Relaxed structures from a DFT study of the gas-phase ligand exchange NbCp(CO)4 + AlCl3 → NbCl(CO)4 + AlCpCl2

They can include metastable forms and fragments. Learned potentials proposed many of the starting structures.

A free molecule (9 C, 5 H, 1 Nb and 4 O atoms, singlet), relaxed in ωB97X-D3(BJ):
19
pbc="F F F"
Nb -0.073 -0.305 -0.412
C -0.976 0.867 1.521
H -2.036 0.822 1.769
C 0.026 -0.025 1.985
H -0.131 -0.865 2.661
C 1.273 0.384 1.431
H 2.241 -0.076 1.626
C 1.035 1.534 0.62
H 1.789 2.11 0.085
C -0.358 1.829 0.678
H -0.86 2.657 0.179
C 1.535 -0.849 -1.621
O 2.434 -1.135 -2.272
C -0.479 0.492 -2.298
O -0.696 0.95 -3.327
C 0.07 -2.384 -0.272
O 0.157 -3.523 -0.176
C -1.956 -1.043 -0.949
O -2.994 -1.439 -1.229

A free molecule (4 C, 1 Cl, 1 Nb and 4 O atoms, singlet), relaxed in ωB97X-D3(BJ):
10
pbc="F F F"
Nb 0.507 0.515 0.62
C -1.077 -0.71 1.137
O -1.95 -1.379 1.455
C 0.961 -1.424 0.064
O 1.239 -2.497 -0.224
C 0.843 0.472 -1.421
O 1.055 0.47 -2.546
C -1.194 1.186 -0.349
O -2.131 1.586 -0.87
Cl 1.747 1.779 2.135

The reactants' complex (1 Al, 9 C, 3 Cl, 5 H, 1 Nb and 4 O atoms, singlet), relaxed in ωB97X-D3(BJ):
23
pbc="F F F"
Nb -0.149 0.431 -0.776
C -1.204 1.648 1.015
H -2.281 1.608 1.178
C -0.242 0.757 1.574
H -0.449 -0.086 2.231
C 1.044 1.17 1.126
H 1.987 0.699 1.399
C 0.871 2.318 0.292
H 1.667 2.889 -0.187
C -0.517 2.614 0.23
H -0.975 3.44 -0.315
C 1.58 0.145 -1.959
O 2.524 -0.061 -2.565
C -0.803 1.01 -2.737
O -1.154 1.344 -3.767
C 0.285 -1.479 -0.648
O 0.541 -2.633 -0.458
C -1.959 -0.646 -1.036
O -2.906 -1.266 -1.156
Al 0.546 -3.387 1.322
Cl -1.413 -2.897 1.951
Cl 2.029 -2.207 2.259
Cl 0.981 -5.409 1.024

An intermediate (1 Al, 9 C, 3 Cl, 5 H, 1 Nb and 4 O atoms, singlet), relaxed in ωB97X-D3(BJ):
23
pbc="F F F"
Nb 0.061 -0.815 -1.088
C -1.33 1.348 1.868
H -2.366 1.674 1.967
C -0.909 0 1.605
H -1.573 -0.865 1.585
C 0.478 -0.022 1.484
H 1.121 -0.906 1.475
C 0.972 1.352 1.669
H 1.925 1.533 2.185
C -0.214 2.148 1.968
H -0.203 3.22 2.179
C 1.218 -2.358 -1.837
O 1.869 -3.196 -2.268
C -0.303 -0.991 -3.119
O -0.542 -1.088 -4.233
C -0.357 -2.574 -0.097
O -0.634 -3.533 0.469
C -1.956 -1.218 -1.305
O -3.07 -1.44 -1.446
Al 1.392 1.933 -0.194
Cl 2.324 3.797 -0.396
Cl 2.517 0.271 -1.063
Cl -0.418 1.731 -1.405
